First-principles data

PET-OMAD-S (machine-learned potential) predicts that Sr3In4Ge2 [#12] (remark: without LO-TO splitting) has a highest Γ-point phonon frequency of 175 cm-1.

HSE06 hybrid DFT gives a Ge-for-Ga substitution (Ge_Ga) in Nb2GaC MAX phase [#194] (1 out of 8) a D(E) averaged from about 0.4 eV below to about 0.4 eV above E_F of 0.319 states/eV per atom.

DFT (PBEsol) gives VTiSi4 [#22] an a of 4.660 Å, a b-axis length of 8.055 Å, a length of lattice vector c of 8.418 Å, a crystallographic density D_x of 4.438 g/cm3, an avg. NN distance r_NN of 2.489 Å and a shortest interatomic distance of 2.480 Å.

r²SCAN+SOC gives Ru2IrSi3 (110) [#123] (slab thickness = 10.4 Å) a workfunction of 4.88 eV.

DFT (PBEsol) predicts that Nb4CoAs (101) [#124] (slab thickness = 3.9 Å) has a D(E) averaged from about 0.2 eV below to about 0.2 eV above E_F of 1.006 states/eV per atom.

r2SCAN meta-GGA gives Ag substituting for Ca in CaAuBi [F-43m] (1 in 8) an a of 6.875 Å, an average distance from the dopant site to its 4 nearest neighbors of 2.886 Å and a change in cell volume per atom of -1.387 %.

SG4 predicts that a Sn-for-Al substitution (Sn_Al) (next to 3 As and 1 Sb) in In4Al3As4Sb3 [#8] (1 out of 9) has a theoretical E_gap (HOMO-LUMO) of 0.000 eV.

BLYP gives a slab model of the (11-20) surface of Sr2BiI (thickness: approx. 10 Å, indexing: ordered cell, substitution: As for outermost Bi) an ionization energy of 2.63 eV.

DFT (PBEsol) gives MoFe2Al (110) [#225] (slab thickness = 10.2 Å) (remark: not the ground state) an avg. NN distance r_NN of 2.431 Å, a slab thickness between the outermost nuclei of 8.554 Å and a shortest interatomic distance of 2.338 Å.

SevenNet-l3i5 (machine-learned potential) gives a two-dimensional crystal of MoVS3Se [#8] (1L nanosheet) (remark: doubtful: it includes the strain energy of another functional's geometry) an enthalpy of formation of -0.83 eV per atom.

DFT (PBEsol) gives GdScO3 (001) [#11] (slab thickness = 12.0 Å) a net magnetization of 1.40 μB per atom.

HSE06 hybrid DFT predicts that a Cl-for-Te substitution (Cl_Te) in PdTe2 [#164] (1 out of 36) (remark: doubtful: it includes the strain energy of another functional's geometry) has a substitution energy E_sub of 0.02 eV.

MGGAC predicts that a neutral Ar interstitial in LiRhSe2 [P-3m1] (36-atom cell) has a strong optical absorption onset E_onset at 10 μm⁻¹ of 1.520 eV, a power reflection coefficient at 589 nm of 39.85 %, an optical constant k at λ = 589 nm of 1.519 and a refractive index at 193 nm of 2.054.

HISS gives a C-for-B substitution (C_B) in a sheet of BSe (1 out of 32) a theoretical max. energy gap near E_F of 2.462 eV, a theoretical E_gap (HOMO-LUMO) of 0.839 eV, a total spin moment per cell of 1 μB and a maximum site-projected spin moment of 0.227 μB.

HSE06 hybrid DFT predicts that NaO [#187] has a theoretical electronic band gap of 3.53 eV.

r2SCAN meta-GGA gives the neutral Mg self-interstitial (Mg_i) in Mg4Co [#87] (cell size N_atoms = 60) a D(E) averaged from about 0.4 eV below to about 0.4 eV above E_F of 0.443 states/eV per atom, a spin polarization ratio near the Fermi energy of -28.81 %, a total spin moment per cell of 12.04 μB and a maximum site-projected spin moment of 1.569 μB.